Relaxed structures from a DFT study of an O vacancy holding one H in amorphous In-Si oxide (In:Si = 14:1)

They can include metastable forms and reference structures, such as a clean host or a free molecule. Learned potentials proposed many of the starting structures, and made any amorphous part.

A periodic cell (HIn56O91Si4, charge +1), relaxed in HSE06:
152
Lattice="12.6 0 0 0 12.6 0 0 0 12.6" pbc="T T T"
O 10.316 6.014 0.01
In 5.618 6.116 0.195
O 1.274 11.495 0.31
O 0.381 5.392 0.385
In 6.885 11.606 0.38
In 10.277 2.158 0.483
O 8.581 3.32 0.638
Si 11.756 6.476 0.556
O 7.694 6.67 0.734
O 5.301 8.276 0.729
O 4.84 1.465 0.75
In 6.812 2.344 0.756
In 1.113 9.267 0.832
O 10.516 0.144 1.079
O 2.598 3.362 1.148
O 11.64 10.104 1.085
O 8.402 10.285 1.118
O 7.762 0.566 1.353
In 3.396 11.879 1.411
In 0.479 3.435 1.476
In 9.277 5.01 1.544
In 7.355 8.525 1.7
In 12.414 12.293 1.652
O 10.914 3.603 2.012
O 2.432 7.051 1.981
O 2.862 9.943 2.034
O 11.503 6.823 2.145
O 5.442 11.372 2.083
In 3.132 5.066 2.2
O 5.054 6.01 2.256
In 4.126 8.206 2.542
In 9.119 12.334 2.621
O 0.108 1.675 2.675
In 4.497 2.088 2.71
O 2.963 0.719 2.78
O 6.58 3.053 2.838
In 11.05 8.945 2.812
O 0.539 8.829 2.879
O 8.971 8.393 3.09
O 1.229 4.743 3.231
In 0.756 6.777 3.208
O 8.419 5.415 3.343
O 6.054 8.592 3.363
O 0.529 11.647 3.446
In 6.285 4.958 3.511
O 10.409 10.867 3.516
Si 5.962 11.793 3.578
O 7.512 11.353 3.748
O 5.871 0.793 3.793
O 4.143 3.868 3.75
O 9.273 1.411 3.871
In 11.066 2.438 3.886
In 1.859 10.047 4.027
In 1.427 0.918 4.221
O 3.327 8.483 4.527
In 9.139 6.864 4.601
In 8.773 9.935 4.575
In 7.404 2.038 4.698
O 5.098 11.123 4.805
O 11.524 4.141 4.916
O 10.899 8.036 4.86
O 2.541 11.814 5.071
O 6.453 6.073 5.211
O 12.116 0.931 5.267
O 1.062 6.759 5.269
In 5.979 8.134 5.337
In 11.544 11.494 5.27
O 1.871 2.671 5.407
In 0.929 4.574 5.463
O 0.441 9.984 5.665
In 3.82 3.305 5.783
Si 3.993 11.863 5.795
O 7.994 8.539 5.879
O 9.545 11.26 5.91
O 5.923 3.185 6.011
O 8.588 3.439 5.956
O 4.421 0.739 6.226
In 2.984 7.329 6.272
In 12.4 8.037 6.397
O 7.426 0.902 6.616
O 2.989 5.19 6.61
O 9.15 6.156 6.563
In 10.543 4.459 6.706
In 7.23 4.862 6.714
O 4.896 7.891 6.998
O 3.715 10.826 7.032
O 12.452 5.248 7.252
In 8.195 11.65 7.337
In 12.473 1.21 7.372
O 10.893 2.469 7.45
In 1.464 10.867 7.372
O 1.718 8.524 7.473
O 11.981 11.677 7.453
O 1.744 0.352 7.608
In 5.685 1.621 7.673
In 8.871 2.186 7.687
In 9.178 8.027 7.72
O 3.893 2.882 7.916
O 11.228 8.229 8.048
O 9.225 4.275 8.429
O 6.036 5.245 8.368
O 9.274 10.095 8.451
O 9.302 0.333 8.621
O 6.709 11.104 8.627
In 3.755 4.835 8.665
In 4.683 10.978 8.81
In 2.602 1.606 8.947
O 0.715 2.651 8.925
In 5.621 7.372 8.973
O 7.156 2.368 9.111
In 0.477 4.873 9.145
O 7.576 8.035 9.069
O 4.539 0.412 9.194
O 3.623 6.775 9.236
In 10.773 11.403 9.173
O 2.027 10.557 9.431
In 2.356 8.429 9.474
O 9.999 6.503 9.718
Si 9.824 4.872 9.811
O 4.485 9.173 9.752
O 12.234 0.181 10.018
O 0.707 6.983 9.951
In 7.875 9.918 10.046
H 4.686 3.858 10.104
O 11.308 4.284 10.144
In 6.624 4.244 10.223
In 11.447 8.044 10.196
O 2.186 4.655 10.309
In 8.358 0.83 10.419
In 11.92 2.194 10.478
O 11.763 10.117 10.627
O 8.567 4.744 10.842
O 6.346 6.439 10.863
In 0.855 11.396 10.886
O 9.129 11.495 10.937
O 2.974 1.806 10.986
O 9.91 1.968 11.021
O 9.453 8.679 11.221
In 4.659 0.686 11.315
In 8.437 6.865 11.326
O 6.693 0.721 11.567
O 6.47 10.179 11.556
In 1.836 6.409 11.714
O 2.426 8.57 11.779
In 4.493 9.431 11.829
In 3.512 3.611 11.871
O 4.016 11.46 12.084
O 5.783 3.913 12.225
O 12.36 7.777 12.374
In 10.103 10.353 12.363
O 12.331 2.259 12.489
O 3.574 5.627 12.499
